Relaxed structures from a DFT study of CoCp2 adsorbed on α-cristobalite SiO2(101) with 4.9 F per nm²

They can include metastable forms and reference structures, such as a clean host or a free molecule. Learned potentials proposed many of the starting structures, and made any amorphous part.

A slab (C10CoF8H18O56Si32, net moment 1 μB), relaxed in r2SCAN+rVV10 with the first 40 atoms held:
125
Lattice="12.8567 0 0 -2.0524 12.6918 0 0 0 29" pbc="T T F"
H 7.08 2.814 5
H 3.353 5.987 5
H -0.375 9.16 5
H 8.755 12.333 5
H 1.73 0.184 5.474
H 10.859 3.357 5.474
H 7.132 6.53 5.474
H 3.405 9.703 5.474
O 5.86 1.102 6.332
O 2.133 4.275 6.332
O 11.262 7.448 6.332
O 7.535 10.621 6.332
Si 6.589 2.542 6.355
Si 2.862 5.715 6.355
Si -0.866 8.888 6.355
Si 8.264 12.061 6.355
Si 2.254 0.294 6.843
O 9.267 0.518 6.773
Si 11.383 3.467 6.843
O 5.539 3.691 6.773
Si 7.656 6.64 6.843
O 1.812 6.864 6.773
Si 3.929 9.813 6.843
O 10.941 10.037 6.773
O 0 2.816 6.898
O 9.129 5.989 6.898
O 5.402 9.162 6.898
O 1.675 12.335 6.898
Si 5.232 0.017 7.345
O 2.383 1.84 7.29
Si 1.505 3.19 7.345
O 11.512 5.013 7.29
Si 10.634 6.363 7.345
O 7.785 8.186 7.29
Si 6.907 9.536 7.345
O 4.058 11.358 7.29
O 7.806 2.577 7.414
O 4.078 5.75 7.414
O 0.351 8.923 7.414
O 9.48 12.096 7.414
Si 9.104 1.719 7.846
Si 5.377 4.892 7.845
Si 1.649 8.064 7.845
Si 10.778 11.237 7.845
O 10.409 2.672 7.865
O 6.68 5.847 7.865
O 2.953 9.019 7.866
O -0.774 12.192 7.866
O 5.261 0.642 8.836
O 1.536 3.813 8.836
O 10.667 6.996 8.832
O 6.941 10.163 8.834
O 8.899 1.132 9.333
O 5.175 4.303 9.332
O 1.443 7.469 9.329
O 10.577 10.641 9.329
Si 4.704 0.35 10.32
O 0.245 2.09 10.315
Si 0.981 3.529 10.324
O 9.392 5.242 10.278
Si 10.109 6.689 10.315
O 5.638 8.426 10.285
Si 6.377 9.863 10.314
O 1.902 11.61 10.299
O 3.662 1.505 10.745
O -0.066 4.682 10.739
O 9.052 7.834 10.739
O 5.318 11.005 10.729
Si 9.504 1.268 10.827
Si 5.788 4.451 10.822
Si 2.048 7.615 10.821
Si -1.681 10.782 10.824
O 10.978 0.614 10.888
O 7.263 3.807 10.881
O 3.518 6.954 10.89
O -0.209 10.125 10.901
O 2.193 9.168 11.243
Si 12.485 0.983 11.309
O 9.638 2.813 11.274
Si 8.771 4.168 11.315
O 5.917 5.999 11.259
Si 5.027 7.334 11.3
Si 1.302 10.503 11.303
O -1.54 12.333 11.252
O 5.915 0.369 11.387
O 2.193 3.564 11.388
O 11.319 6.735 11.383
O 7.583 9.891 11.385
O 8.53 0.451 11.815
Si 3.501 2.72 11.796
O 4.8 3.664 11.821
Si -0.233 5.89 11.798
O 1.066 6.838 11.831
Si 8.892 9.045 11.794
O 10.188 9.996 11.822
Si 5.17 12.211 11.791
F 8.851 4.824 12.738
F 12.524 1.557 12.772
F 5.065 7.935 12.753
F 1.354 11.089 12.763
H 6.689 2.154 13.005
F 3.303 2.144 13.242
F -0.432 5.306 13.238
F 8.691 8.471 13.237
F 4.973 11.62 13.229
C 7.085 2.552 13.924
H 8.811 1.22 14.395
H 5.598 4.141 14.445
H 2.639 12.648 14.626
C 8.179 2.05 14.668
C 6.487 3.587 14.707
C 5.047 0.317 15.578
Co 6.473 1.87 15.824
C 8.323 2.852 15.856
C 7.305 3.822 15.859
H 3.684 2.033 16.007
H 4.801 11.768 15.959
C 4.529 1.43 16.305
C 4.137 12.559 16.274
H 9.078 2.716 16.614
H 7.122 4.558 16.626
C 6.313 0.631 17.492
C 5.264 1.568 17.529
H 7.086 0.507 18.234
H 5.09 2.31 18.292

A slab (C10CoF8H18O56Si32, net moment 1 μB), relaxed in r2SCAN+rVV10 with the first 40 atoms held:
125
Lattice="12.8567 0 0 -2.0524 12.6918 0 0 0 29" pbc="T T F"
H 7.08 2.814 5
H 3.353 5.987 5
H -0.375 9.16 5
H 8.755 12.333 5
H 1.73 0.184 5.474
H 10.859 3.357 5.474
H 7.132 6.53 5.474
H 3.405 9.703 5.474
O 5.86 1.102 6.332
O 2.133 4.275 6.332
O 11.262 7.448 6.332
O 7.535 10.621 6.332
Si 6.589 2.542 6.355
Si 2.862 5.715 6.355
Si -0.866 8.888 6.355
Si 8.264 12.061 6.355
Si 2.254 0.294 6.843
O 9.267 0.518 6.773
Si 11.383 3.467 6.843
O 5.539 3.691 6.773
Si 7.656 6.64 6.843
O 1.812 6.864 6.773
Si 3.929 9.813 6.843
O 10.941 10.037 6.773
O 0 2.816 6.898
O 9.129 5.989 6.898
O 5.402 9.162 6.898
O 1.675 12.335 6.898
Si 5.232 0.017 7.345
O 2.383 1.84 7.29
Si 1.505 3.19 7.345
O 11.512 5.013 7.29
Si 10.634 6.363 7.345
O 7.785 8.186 7.29
Si 6.907 9.536 7.345
O 4.058 11.358 7.29
O 7.806 2.577 7.414
O 4.078 5.75 7.414
O 0.351 8.923 7.414
O 9.48 12.096 7.414
Si 9.104 1.718 7.845
Si 5.376 4.892 7.845
Si 1.649 8.065 7.844
Si 10.778 11.237 7.845
O 10.408 2.673 7.866
O 6.681 5.846 7.866
O 2.954 9.018 7.866
O -0.775 12.192 7.866
O 5.267 0.646 8.832
O 1.534 3.813 8.837
O 10.665 6.993 8.833
O 6.941 10.166 8.833
O 8.901 1.123 9.33
O 5.17 4.305 9.332
O 1.444 7.473 9.331
O 10.573 10.642 9.33
Si 4.699 0.354 10.314
O 0.234 2.099 10.32
Si 0.989 3.528 10.329
O 9.394 5.261 10.314
Si 10.117 6.705 10.322
O 5.66 8.418 10.284
Si 6.382 9.866 10.316
O 1.906 11.609 10.281
O 3.646 1.5 10.727
O -0.052 4.689 10.75
O 9.061 7.85 10.741
O 5.325 11.009 10.736
Si 9.504 1.262 10.824
Si 5.782 4.429 10.824
Si 2.055 7.626 10.82
Si -1.677 10.789 10.822
O 10.976 0.606 10.893
O 7.264 3.793 10.867
O 3.527 6.969 10.884
O -0.207 10.127 10.889
O 2.197 9.178 11.243
O -1.534 12.34 11.245
Si 12.484 0.984 11.312
O 9.647 2.812 11.256
Si 8.767 4.156 11.305
O 5.904 5.978 11.275
Si 5.038 7.331 11.299
Si 1.301 10.513 11.294
O 5.907 0.373 11.383
O 2.204 3.557 11.39
O 11.332 6.752 11.381
O 7.589 9.903 11.386
O 8.516 0.474 11.822
Si 3.503 2.697 11.809
O 4.827 3.606 11.816
Si -0.222 5.903 11.798
O 1.077 6.849 11.834
Si 8.898 9.061 11.797
O 10.196 10.009 11.829
Si 5.163 12.221 11.793
F 5.088 7.952 12.744
F 1.346 11.103 12.75
F 12.518 1.556 12.776
F 8.792 4.736 12.766
H 3.128 5.544 13.048
F 3.297 2.071 13.227
F -0.443 5.331 13.241
F 8.694 8.478 13.237
F 4.966 11.633 13.231
H 2.38 8.735 13.891
C 3.326 5.262 14.069
H 5.446 5.91 14.398
H 1.341 4.539 14.78
C 4.537 5.484 14.795
C 2.456 8.481 14.936
C 2.376 4.763 14.989
H 0.449 7.653 15.431
H 4.603 8.908 15.386
Co 3.054 6.588 15.682
C 1.452 7.906 15.74
C 3.643 8.554 15.729
C 4.37 4.983 16.127
C 3.031 4.573 16.257
H 5.117 4.998 16.905
C 1.99 7.713 17.066
C 3.326 8.162 17.069
H 2.563 4.194 17.152
H 1.453 7.296 17.904
H 4.012 8.13 17.9

A slab (C10CoF8H18O56Si32, net moment 1 μB), relaxed in r2SCAN+rVV10 with the first 40 atoms held:
125
Lattice="12.8567 0 0 -2.0524 12.6918 0 0 0 29" pbc="T T F"
H 7.08 2.814 5
H 3.353 5.987 5
H -0.375 9.16 5
H 8.755 12.333 5
H 1.73 0.184 5.474
H 10.859 3.357 5.474
H 7.132 6.53 5.474
H 3.405 9.703 5.474
O 5.86 1.102 6.332
O 2.133 4.275 6.332
O 11.262 7.448 6.332
O 7.535 10.621 6.332
Si 6.589 2.542 6.355
Si 2.862 5.715 6.355
Si -0.866 8.888 6.355
Si 8.264 12.061 6.355
Si 2.254 0.294 6.843
O 9.267 0.518 6.773
Si 11.383 3.467 6.843
O 5.539 3.691 6.773
Si 7.656 6.64 6.843
O 1.812 6.864 6.773
Si 3.929 9.813 6.843
O 10.941 10.037 6.773
O 0 2.816 6.898
O 9.129 5.989 6.898
O 5.402 9.162 6.898
O 1.675 12.335 6.898
Si 5.232 0.017 7.345
O 2.383 1.84 7.29
Si 1.505 3.19 7.345
O 11.512 5.013 7.29
Si 10.634 6.363 7.345
O 7.785 8.186 7.29
Si 6.907 9.536 7.345
O 4.058 11.358 7.29
O 7.806 2.577 7.414
O 4.078 5.75 7.414
O 0.351 8.923 7.414
O 9.48 12.096 7.414
Si 9.104 1.718 7.845
Si 5.376 4.892 7.845
Si 1.649 8.065 7.845
Si 10.778 11.237 7.845
O 10.408 2.673 7.866
O 6.681 5.846 7.866
O 2.954 9.018 7.866
O -0.775 12.192 7.866
O 5.267 0.647 8.832
O 1.534 3.813 8.837
O 10.665 6.994 8.833
O 6.942 10.167 8.832
O 8.902 1.123 9.33
O 5.17 4.304 9.331
O 1.445 7.473 9.332
O 10.572 10.642 9.33
Si 4.704 0.349 10.315
O 0.246 2.092 10.32
Si 0.996 3.524 10.331
O 9.408 5.253 10.316
Si 10.123 6.701 10.323
O 5.675 8.41 10.281
Si 6.388 9.861 10.316
O 1.916 11.601 10.281
O 3.647 1.489 10.734
O 9.064 7.84 10.748
O 5.327 10.997 10.741
Si 9.508 1.256 10.823
Si 5.787 4.423 10.821
O -0.049 4.679 10.756
Si 2.061 7.622 10.82
Si -1.673 10.784 10.82
O 10.982 0.604 10.886
O 7.271 3.791 10.857
O 3.534 6.97 10.877
O -0.202 10.124 10.88
O 2.199 9.173 11.248
O -1.531 12.334 11.25
Si 12.489 0.98 11.31
O 9.649 2.805 11.261
Si 8.772 4.151 11.303
O 5.907 5.971 11.277
Si 5.046 7.327 11.296
Si 1.305 10.509 11.293
O 5.916 0.37 11.38
O 2.214 3.555 11.387
O 11.344 6.753 11.376
O 7.598 9.902 11.383
O 8.525 0.463 11.82
Si 3.509 2.692 11.81
O 4.838 3.594 11.814
Si -0.215 5.899 11.799
O 1.088 6.837 11.834
Si 8.903 9.056 11.799
O 10.205 9.999 11.828
Si 5.168 12.214 11.793
F 5.097 7.951 12.739
F 1.343 11.102 12.747
F 12.518 1.553 12.774
F 8.789 4.732 12.765
H 3.163 5.553 13.033
F 3.299 2.074 13.231
F -0.443 5.332 13.243
F 8.696 8.48 13.241
F 4.967 11.633 13.234
H 2.566 8.793 13.87
C 3.353 5.272 14.057
H 5.48 5.893 14.393
H 1.355 4.578 14.76
C 4.563 5.48 14.788
C 2.582 8.523 14.913
C 2.391 4.789 14.973
H 0.529 7.753 15.299
H 4.716 8.886 15.473
Co 3.092 6.607 15.664
C 1.522 7.973 15.66
C 3.73 8.555 15.766
C 4.384 4.985 16.12
C 3.039 4.595 16.245
H 5.127 4.992 16.902
C 1.992 7.743 17.005
H 2.561 4.226 17.139
C 3.337 8.159 17.082
H 1.404 7.331 17.811
H 3.98 8.097 17.946

A slab (C10CoF8H18O56Si32, net moment 1 μB), relaxed in r2SCAN+rVV10 with the first 40 atoms held:
125
Lattice="12.8567 0 0 -2.0524 12.6918 0 0 0 29" pbc="T T F"
H 7.08 2.814 5
H 3.353 5.987 5
H -0.375 9.16 5
H 8.755 12.333 5
H 1.73 0.184 5.474
H 10.859 3.357 5.474
H 7.132 6.53 5.474
H 3.405 9.703 5.474
O 5.86 1.102 6.332
O 2.133 4.275 6.332
O 11.262 7.448 6.332
O 7.535 10.621 6.332
Si 6.589 2.542 6.355
Si 2.862 5.715 6.355
Si -0.866 8.888 6.355
Si 8.264 12.061 6.355
Si 2.254 0.294 6.843
O 9.267 0.518 6.773
Si 11.383 3.467 6.843
O 5.539 3.691 6.773
Si 7.656 6.64 6.843
O 1.812 6.864 6.773
Si 3.929 9.813 6.843
O 10.941 10.037 6.773
O 0 2.816 6.898
O 9.129 5.989 6.898
O 5.402 9.162 6.898
O 1.675 12.335 6.898
Si 5.232 0.017 7.345
O 2.383 1.84 7.29
Si 1.505 3.19 7.345
O 11.512 5.013 7.29
Si 10.634 6.363 7.345
O 7.785 8.186 7.29
Si 6.907 9.536 7.345
O 4.058 11.358 7.29
O 7.806 2.577 7.414
O 4.078 5.75 7.414
O 0.351 8.923 7.414
O 9.48 12.096 7.414
Si 9.104 1.718 7.845
Si 5.376 4.892 7.845
Si 1.649 8.065 7.845
Si 10.778 11.237 7.845
O 10.408 2.673 7.866
O 6.681 5.846 7.866
O 2.954 9.018 7.866
O -0.775 12.192 7.866
O 5.267 0.647 8.832
O 1.534 3.813 8.837
O 10.664 6.994 8.832
O 6.941 10.166 8.833
O 8.902 1.123 9.33
O 5.17 4.305 9.331
O 1.446 7.474 9.332
O 10.573 10.642 9.33
Si 4.701 0.351 10.314
O 0.24 2.096 10.321
Si 0.993 3.526 10.33
O 9.404 5.257 10.317
Si 10.121 6.704 10.323
O 5.671 8.413 10.285
Si 6.386 9.863 10.317
O 1.912 11.603 10.279
O 3.645 1.491 10.731
O 9.063 7.846 10.745
O 5.326 11.002 10.739
Si 9.506 1.259 10.824
Si 5.785 4.425 10.822
O -0.049 4.684 10.753
Si 2.059 7.624 10.821
Si -1.674 10.786 10.821
O 10.98 0.604 10.89
O 7.269 3.792 10.859
O 3.533 6.97 10.88
O -0.204 10.125 10.884
O 2.198 9.175 11.248
O -1.532 12.337 11.247
Si 12.487 0.982 11.311
O 9.649 2.808 11.259
Si 8.771 4.153 11.304
O 5.906 5.972 11.278
Si 5.044 7.328 11.299
Si 1.304 10.511 11.293
O 5.912 0.37 11.382
O 2.21 3.556 11.388
O 11.341 6.756 11.376
O 7.595 9.905 11.384
O 8.521 0.469 11.821
Si 3.506 2.692 11.809
O 4.836 3.595 11.813
Si -0.217 5.902 11.797
O 1.085 6.842 11.835
Si 8.901 9.06 11.798
O 10.202 10.004 11.829
Si 5.166 12.217 11.793
F 5.095 7.949 12.744
F 1.346 11.104 12.748
F 12.518 1.554 12.775
F 8.789 4.732 12.766
H 3.172 5.556 13.03
F 3.298 2.072 13.229
F -0.446 5.333 13.241
F 8.695 8.48 13.24
F 4.967 11.633 13.233
H 2.529 8.787 13.896
C 3.357 5.266 14.051
H 5.474 5.896 14.414
H 1.354 4.56 14.734
C 4.555 5.474 14.793
C 2.548 8.508 14.937
C 2.387 4.774 14.96
H 0.505 7.7 15.312
H 4.676 8.878 15.502
Co 3.069 6.583 15.671
C 1.496 7.927 15.677
C 3.692 8.537 15.788
C 4.362 4.97 16.124
C 3.025 4.553 16.231
H 5.098 4.975 16.912
C 1.957 7.705 17.027
H 2.542 4.168 17.116
C 3.3 8.117 17.102
H 1.37 7.284 17.828
H 3.944 8.053 17.965

A slab (C10CoF8H18O56Si32, net moment 1 μB), relaxed in r2SCAN+rVV10 with the first 40 atoms held:
125
Lattice="12.8567 0 0 -2.0524 12.6918 0 0 0 29" pbc="T T F"
H 7.08 2.814 5
H 3.353 5.987 5
H -0.375 9.16 5
H 8.755 12.333 5
H 1.73 0.184 5.474
H 10.859 3.357 5.474
H 7.132 6.53 5.474
H 3.405 9.703 5.474
O 5.86 1.102 6.332
O 2.133 4.275 6.332
O 11.262 7.448 6.332
O 7.535 10.621 6.332
Si 6.589 2.542 6.355
Si 2.862 5.715 6.355
Si -0.866 8.888 6.355
Si 8.264 12.061 6.355
Si 2.254 0.294 6.843
O 9.267 0.518 6.773
Si 11.383 3.467 6.843
O 5.539 3.691 6.773
Si 7.656 6.64 6.843
O 1.812 6.864 6.773
Si 3.929 9.813 6.843
O 10.941 10.037 6.773
O 0 2.816 6.898
O 9.129 5.989 6.898
O 5.402 9.162 6.898
O 1.675 12.335 6.898
Si 5.232 0.017 7.345
O 2.383 1.84 7.29
Si 1.505 3.19 7.345
O 11.512 5.013 7.29
Si 10.634 6.363 7.345
O 7.785 8.186 7.29
Si 6.907 9.536 7.345
O 4.058 11.358 7.29
O 7.806 2.577 7.414
O 4.078 5.75 7.414
O 0.351 8.923 7.414
O 9.48 12.096 7.414
Si 9.104 1.718 7.845
Si 5.376 4.892 7.845
Si 1.649 8.065 7.844
Si 10.779 11.238 7.845
O 10.408 2.673 7.866
O 6.68 5.846 7.865
O 2.953 9.019 7.866
O -0.774 12.194 7.864
O 5.262 0.649 8.832
O 1.539 3.817 8.834
O 10.661 6.987 8.837
O 6.935 10.167 8.833
O 8.9 1.124 9.33
O 5.173 4.298 9.331
O 1.445 7.468 9.328
O 10.586 10.647 9.331
Si 4.689 0.371 10.314
O 0.208 2.121 10.31
Si 0.967 3.547 10.317
O 9.349 5.29 10.325
Si 10.099 6.722 10.326
O 5.617 8.455 10.295
Si 6.364 9.889 10.316
O 1.881 11.633 10.289
O 3.65 1.536 10.721
O -0.07 4.716 10.712
O 9.065 7.89 10.732
O 5.319 11.049 10.719
Si 9.494 1.28 10.826
Si 5.772 4.456 10.825
Si 2.046 7.628 10.82
Si -1.688 10.813 10.831
O 10.964 0.619 10.909
O 7.241 3.794 10.907
O 3.515 6.968 10.906
O -0.22 10.147 10.934
O 9.641 2.835 11.238
O 5.917 6.011 11.236
O 2.187 9.186 11.223
O -1.534 12.369 11.236
Si 12.474 1.006 11.311
Si 8.751 4.171 11.316
Si 5.027 7.347 11.305
Si 1.3 10.524 11.304
O 5.891 0.396 11.389
O 2.171 3.576 11.392
O 11.31 6.751 11.394
O 7.563 9.918 11.391
O 8.499 0.509 11.829
Si 3.484 2.734 11.791
O 4.779 3.686 11.83
Si -0.235 5.907 11.791
O 1.06 6.858 11.832
Si 8.88 9.087 11.803
O 10.158 10.061 11.826
Si 5.153 12.247 11.79
F 12.525 1.58 12.773
F 8.8 4.734 12.783
F 5.082 7.931 12.762
F 1.396 11.113 12.759
H -0.726 8.718 13.149
F 3.285 2.135 13.225
F -0.426 5.287 13.218
F 8.674 8.489 13.233
F 4.95 11.65 13.225
H 2.563 8.553 13.759
C -0.922 8.863 14.2
H -0.527 11.065 14.472
C 2.358 8.465 14.815
H 11.345 6.826 14.897
C -0.831 10.122 14.901
H 1.914 6.289 15.08
C 11.502 7.871 15.109
C 2.051 7.268 15.512
H 2.667 10.574 15.516
Co 0.504 8.716 15.678
C 2.435 9.548 15.758
C -1.167 9.893 16.247
C 11.444 8.488 16.393
C 1.798 7.636 16.859
C 2.09 9.037 17.02
H -1.157 10.62 17.043
H 11.194 7.989 17.317
H 1.482 6.97 17.648
H 2.006 9.597 17.938

A slab (C10CoF8H18O56Si32, net moment 1 μB), relaxed in r2SCAN+rVV10 with the first 40 atoms held:
125
Lattice="12.8567 0 0 -2.0524 12.6918 0 0 0 29" pbc="T T F"
H 7.08 2.814 5
H 3.353 5.987 5
H -0.375 9.16 5
H 8.755 12.333 5
H 1.73 0.184 5.474
H 10.859 3.357 5.474
H 7.132 6.53 5.474
H 3.405 9.703 5.474
O 5.86 1.102 6.332
O 2.133 4.275 6.332
O 11.262 7.448 6.332
O 7.535 10.621 6.332
Si 6.589 2.542 6.355
Si 2.862 5.715 6.355
Si -0.866 8.888 6.355
Si 8.264 12.061 6.355
Si 2.254 0.294 6.843
O 9.267 0.518 6.773
Si 11.383 3.467 6.843
O 5.539 3.691 6.773
Si 7.656 6.64 6.843
O 1.812 6.864 6.773
Si 3.929 9.813 6.843
O 10.941 10.037 6.773
O 0 2.816 6.898
O 9.129 5.989 6.898
O 5.402 9.162 6.898
O 1.675 12.335 6.898
Si 5.232 0.017 7.345
O 2.383 1.84 7.29
Si 1.505 3.19 7.345
O 11.512 5.013 7.29
Si 10.634 6.363 7.345
O 7.785 8.186 7.29
Si 6.907 9.536 7.345
O 4.058 11.358 7.29
O 7.806 2.577 7.414
O 4.078 5.75 7.414
O 0.351 8.923 7.414
O 9.48 12.096 7.414
Si 9.104 1.718 7.845
Si 5.376 4.892 7.845
Si 1.649 8.065 7.845
Si 10.778 11.237 7.845
O 10.408 2.674 7.866
O 6.681 5.846 7.866
O 2.954 9.018 7.866
O -0.775 12.192 7.866
O 5.268 0.647 8.832
O 1.534 3.813 8.837
O 10.664 6.995 8.832
O 6.941 10.165 8.833
O 8.902 1.123 9.33
O 5.17 4.305 9.331
O 1.445 7.474 9.332
O 10.573 10.642 9.33
Si 4.702 0.35 10.313
O 0.24 2.095 10.32
Si 0.993 3.526 10.33
O 9.403 5.258 10.316
Si 10.121 6.705 10.322
O 5.671 8.413 10.289
Si 6.386 9.864 10.318
O 1.914 11.602 10.278
O 3.644 1.49 10.729
O 9.063 7.846 10.745
O 5.326 11.003 10.74
Si 9.507 1.259 10.824
Si 5.785 4.424 10.822
O -0.049 4.683 10.754
Si 2.059 7.624 10.821
Si -1.674 10.786 10.821
O 10.98 0.604 10.89
O 7.269 3.792 10.86
O 3.532 6.97 10.879
O -0.203 10.126 10.884
O 2.198 9.174 11.248
O -1.532 12.337 11.247
Si 12.487 0.982 11.311
O 9.65 2.809 11.258
Si 8.771 4.153 11.304
O 5.905 5.971 11.279
Si 5.043 7.327 11.301
Si 1.304 10.511 11.293
O 5.911 0.371 11.381
O 2.21 3.555 11.388
O 11.341 6.756 11.375
O 7.596 9.906 11.384
O 8.521 0.47 11.821
Si 3.506 2.69 11.808
O 4.836 3.593 11.813
Si -0.218 5.902 11.797
O 1.085 6.841 11.835
Si 8.902 9.06 11.798
O 10.203 10.003 11.829
Si 5.166 12.218 11.793
F 5.09 7.945 12.747
F 1.346 11.105 12.746
F 12.519 1.554 12.775
F 8.79 4.732 12.766
H 3.19 5.55 13.024
F 3.298 2.067 13.227
F -0.45 5.334 13.241
F 8.695 8.48 13.24
F 4.966 11.636 13.234
H 2.523 8.774 13.873
C 3.353 5.263 14.05
H 5.442 5.953 14.472
H 1.355 4.494 14.674
C 4.526 5.503 14.826
C 2.375 4.738 14.928
C 2.474 8.486 14.91
H 0.423 7.65 15.142
C 1.383 7.891 15.573
H 4.554 8.893 15.621
Co 2.984 6.569 15.66
C 3.56 8.531 15.84
C 4.313 4.989 16.148
C 2.982 4.544 16.218
C 1.765 7.65 16.944
H 5.025 5.014 16.957
H 2.484 4.147 17.09
C 3.09 8.097 17.119
H 1.134 7.207 17.7
H 3.675 8.035 18.023

A slab (C10CoF8H18O56Si32, net moment 1 μB), relaxed in r2SCAN+rVV10 with the first 40 atoms held:
125
Lattice="12.8567 0 0 -2.0524 12.6918 0 0 0 29" pbc="T T F"
H 7.08 2.814 5
H 3.353 5.987 5
H -0.375 9.16 5
H 8.755 12.333 5
H 1.73 0.184 5.474
H 10.859 3.357 5.474
H 7.132 6.53 5.474
H 3.405 9.703 5.474
O 5.86 1.102 6.332
O 2.133 4.275 6.332
O 11.262 7.448 6.332
O 7.535 10.621 6.332
Si 6.589 2.542 6.355
Si 2.862 5.715 6.355
Si -0.866 8.888 6.355
Si 8.264 12.061 6.355
Si 2.254 0.294 6.843
O 9.267 0.518 6.773
Si 11.383 3.467 6.843
O 5.539 3.691 6.773
Si 7.656 6.64 6.843
O 1.812 6.864 6.773
Si 3.929 9.813 6.843
O 10.941 10.037 6.773
O 0 2.816 6.898
O 9.129 5.989 6.898
O 5.402 9.162 6.898
O 1.675 12.335 6.898
Si 5.232 0.017 7.345
O 2.383 1.84 7.29
Si 1.505 3.19 7.345
O 11.512 5.013 7.29
Si 10.634 6.363 7.345
O 7.785 8.186 7.29
Si 6.907 9.536 7.345
O 4.058 11.358 7.29
O 7.806 2.577 7.414
O 4.078 5.75 7.414
O 0.351 8.923 7.414
O 9.48 12.096 7.414
Si 9.104 1.719 7.845
Si 5.376 4.892 7.845
Si 1.649 8.064 7.845
Si 10.778 11.237 7.845
O 10.409 2.673 7.866
O 6.681 5.846 7.866
O 2.953 9.019 7.866
O -0.775 12.192 7.866
O 5.262 0.64 8.837
O 1.536 3.82 8.833
O 10.67 6.995 8.832
O 6.941 10.165 8.833
O 8.897 1.131 9.331
O 5.173 4.301 9.332
O 1.444 7.469 9.33
O 10.576 10.642 9.33
Si 4.721 0.353 10.33
O 0.274 2.083 10.316
Si 0.993 3.529 10.323
O 9.397 5.24 10.278
Si 10.114 6.69 10.315
O 5.639 8.431 10.284
Si 6.377 9.87 10.316
O 1.917 11.613 10.32
O -0.065 4.671 10.746
O 9.053 7.828 10.739
O 5.322 11.012 10.734
Si 9.513 1.252 10.821
O 3.678 1.51 10.753
Si 5.787 4.451 10.82
Si 2.053 7.613 10.821
Si -1.675 10.777 10.823
O 10.996 0.618 10.86
O 7.26 3.797 10.879
O 3.523 6.952 10.885
O -0.201 10.123 10.887
O 5.926 6.001 11.248
O 2.196 9.163 11.248
Si 12.498 0.979 11.304
O 9.635 2.801 11.273
Si 8.772 4.156 11.294
Si 5.031 7.337 11.296
Si 1.306 10.5 11.31
O -1.533 12.326 11.26
O 5.938 0.384 11.388
O 2.212 3.579 11.378
O 11.322 6.728 11.383
O 7.589 9.89 11.382
O 8.562 0.427 11.815
Si 3.511 2.727 11.798
O 4.813 3.668 11.834
Si -0.228 5.885 11.798
O 1.072 6.83 11.829
Si 8.894 9.043 11.793
O 10.198 9.986 11.82
Si 5.182 12.214 11.811
F 8.826 4.779 12.738
F 12.517 1.559 12.766
F 5.071 7.926 12.751
F 1.336 11.072 12.774
H 6.871 2.389 13.041
F 3.287 2.157 13.242
F -0.434 5.306 13.24
F 8.695 8.459 13.233
F 4.974 11.595 13.232
H 6.276 5.623 13.912
C 7.078 2.1 14.058
H 9.222 2.677 14.353
H 5.081 1.445 14.803
C 8.305 2.281 14.764
C 6.126 1.633 14.995
C 6.348 5.355 14.954
H 8.513 5.69 15.394
H 4.314 4.601 15.454
Co 6.876 3.431 15.68
C 7.541 5.372 15.74
C 5.328 4.809 15.76
C 8.144 1.783 16.099
C 6.796 1.413 16.251
H 8.904 1.771 16.864
C 5.865 4.586 17.081
C 7.217 4.979 17.078
H 6.331 1.048 17.152
H 5.316 4.183 17.919
H 7.907 4.912 17.905
